Simulation summary

## Ba2TiMnSe6 (P-3m1), +0.75% biaxial strain in the (0001) plane
SevenNet-l3i5 (machine-learned potential) results
remark: not the ground state; without LO-TO splitting
highest-frequency Γ mode without LO–TO splitting: 262 1/cm

## strontium zinc silicide SrZnSi (P63/mmc, hexagonal), cell parameters taken from BaZnSi
HSE12s results
calculated band gap Eg: 0.0 eV

## Ba2SrZn intermetallic (Cmm2, orthorhombic)
r2SCAN+SOC results
mean atomic volume: 47 A^3/atom

## IrAgCu6 intermetallic (P4/mmm, tetragonal)
PET-MAD-S 1.6 (machine-learned potential) results
elastic modulus C44: 88.01 GPa
ν_VRH: 0.325
longitudinal sound speed in the polycrystalline material: 4.518 km s⁻¹
isotropic aggregate VS: 2.303 km s⁻¹
Debye temperature derived from elastic moduli: 330.2 K

## ordered In0.25Ga0.25Al0.5N (P-42m, tetragonal), P = 5 GPa
PET-OMat-S (machine-learned potential) results
average lattice thermal conductivity at 300 K: 93.20 W/mK
lattice thermal conductivity κ⊥ (normal to c) at 300 K: 101.6 W/mK
lattice thermal conductivity κL along c at 300 K: 76.41 W/mK
isotropic average of the lattice thermal conductivity tensor at 300 K in the absence of isotopic disorder: 95.48 W/mK

## NbMo3 intermetallic (Fm-3m, cubic)
rev-vdW-DF2 results
softest optical mode frequency at q = 0 (negative if unstable): 214.3 1/cm

## β-gallium(II) sulfide (P63/mmc, hexagonal), +2.4% [1-100]/[0001] shear strain
PET-MAD-S 1.6+D3(BJ) (machine-learned potential) results
remark: without LO-TO splitting
highest-frequency Γ mode without LO–TO splitting: 365 1/cm
experiment: unstrained GaS (β, P63/mmc): highest zone-centre phonon 359.9 cm⁻¹ (298 K, A1g mode, Raman)

## titanium tantalum antimonide TiTaSb (I4/mmm, tetragonal), +3.6% [001]/[110] shear strain
SevenNet-0 (machine-learned potential) results
remark: without LO-TO splitting
highest-frequency Γ mode without LO–TO splitting: 189 1/cm

## tetradymite-type Bi2Te2Se (R-3m, rhombohedral), uniaxially strained by -3% along [1-100]
evGW@r2SCAN results
calculated band gap Eg: 0.8 eV
experiment: unstrained Bi2Te2Se (R-3m): band gap 0.3 eV

## NiAgCu3 intermetallic (Imm2, orthorhombic), (001)-plane biaxial strain: +1.5%
r2SCAN results
longest Ag bond length in the first coordination shell: 2.799 Å

## BaZn3Al4 (P4/mmm)
r2SCAN results
bulk resistivity at room temperature: 13 micro-ohm cm

## ordered MgS0.25Te0.75 (Amm2, orthorhombic)
r2SCAN+D3(BJ) results
enthalpy of formation: -1.2 eV per atom

## AuZn2Ga (P4/mmm)
HSE06 results
remark: doubtful
mean Fermi speed: 11.86 10⁵ m/s

## strontium calcium copper nitride SrCa2CuN (P4/mmm, tetragonal)
PBEsol results
incompressibility: 48 GPa

## AlGeP (R3m, rhombohedral)
r2SCAN results
hole effective mass mh* harmonically averaged over directions: 0.191 m_e

## cesium magnesium antimonide CsMgSb (P4/nmm, tetragonal)
GW (G0W0 from r2SCAN) results
calculated lowest direct bandgap: 1.870 eV

## In4GeSb2Te (I-42m, tetragonal)
r2SCAN results
remark: without LO-TO splitting
highest-frequency Γ mode without LO–TO splitting: 228 1/cm

## yttrium monocarbide (Cmcm, orthorhombic), cell parameters taken from YB
HSE03 results
remark: without LO-TO splitting
highest-frequency Γ mode without LO–TO splitting: 489 1/cm

## ditantalum silicide (I4/mcm, tetragonal), (110)-plane biaxial strain: -1.2%
HSE06 results
remark: without LO-TO splitting
highest-frequency Γ mode without LO–TO splitting: 462 1/cm

## HfSSe (P3m1)
r2SCAN+D3(BJ) results
calculated band gap Eg: 0.3 eV

## yttrium iron gallium carbide YFe2Ga2C (P4/mmm, tetragonal), (001)-plane biaxial strain: +3%
r2SCAN results
mean atomic volume: 14 A^3/atom

## BeCdSSe (P3m1, trigonal)
r2SCAN results
conduction-band effective mass: 0.24 m_e

## rubidium lithium zinc sulfide RbLiZnS2 (C2/c, monoclinic), (100)-plane biaxial strain: +1.5%
PBEsol+D3(BJ) results
calculated band gap Eg: 2.5 eV

## ZnIr2Sn2 intermetallic (C2/m, monoclinic)
r2SCAN results
mean atomic volume: 18 A^3/atom